Calculated properties

Within SCAN+rVV10, Sr2InO3Cl [P4/nmm] is found to have a conduction-band effective mass of 0.36 m_e. PbHg2MgTe2S2 [C2] was studied in r2SCAN meta-GGA, where its conduction-band effective mass equals 0.34 m_e. MgAgInSe3 [Cm] was studied in r2SCAN meta-GGA, where its conduction-band effective mass equals 0.13 m_e. NaLiBaSnO4 [I-4] was studied in DFT (PBEsol), where its conduction-band effective mass equals 0.41 m_e. Within DFT (PBEsol), ordered Mg0.5Hg0.25Zn0.25Te0.75Se0.25 [Pm] is found to have a conduction-band effective mass of 0.10 m_e. ordered Cs1.5Rb0.5TlInTe2 [Pm] was studied in HSE06 hybrid DFT, where its conduction-band effective mass equals 0.53 m_e. Within HISS, RbGeH3 [P21/m] is found to have a conduction-band effective mass of 0.62 m_e. Within TASK, KRbNa2Cd2Te4 [C222] is found to have a conduction-band effective mass of 0.27 m_e. Within rev-vdW-DF2, In2TeS4 [C2/m] is found to have a conduction-band effective mass of 0.30 m_e. CdPbSnS3 [Pmn2_1] was studied in HSE06 hybrid DFT, where its conduction-band effective mass equals 0.35 m_e. AgAuAl2O4 [P-3m1] (2 + 2 superlattice) was studied in r2SCAN meta-GGA, where its conduction-band effective mass equals 0.63 m_e. Within r²SCAN+SOC, Rb2AgF3 [Immm] is found to have a conduction-band effective mass of 0.55 m_e. ordered MgSiPSb0.5As0.5 [P1] was studied in r²SCAN+D4, where its conduction-band effective mass equals 0.31 m_e. Within r²SCAN+D4, ordered Cd0.75Hg0.25S0.5Se0.5 [Pmm2] is found to have a conduction-band effective mass of 0.09 m_e. LaAlTa2O8 [P2/m] was studied in DFT (PBEsol) (remark: doubtful), where its conduction-band effective mass equals 0.99 m_e. Within TASK, Na3LiH4Se4 [P1] is found to have a conduction-band effective mass of 0.55 m_e. Within r²SCAN+rVV10, ordered Zn0.75Cd0.25AsP [P1] is found to have a conduction-band effective mass of 0.24 m_e. Within HLE16, ordered PbSnSe0.5Te1.5 [R3m] is found to have a conduction-band effective mass of 0.22 m_e. Within DFT-LDA, ordered Cs0.75K0.25I [Cmmm] is found to have a conduction-band effective mass of 0.29 m_e. Within PBEsol+U, AgPbAlTe3 [Cm] (remark: doubtful) is found to have a conduction-band effective mass of 0.26 m_e. LaPbO2Cl [P2_1/m] was studied in r2SCAN meta-GGA, where its conduction-band effective mass equals 0.71 m_e. Within r²SCAN+D3(BJ), I3F [Cmc2_1] is found to have a conduction-band effective mass of 0.42 m_e. Within DFT (PBEsol), Cs3SO4F [P-43m] is found to have a conduction-band effective mass of 0.45 m_e. CaCdBr2 [R-3m] was studied in DFT-LDA, where its conduction-band effective mass equals 0.37 m_e.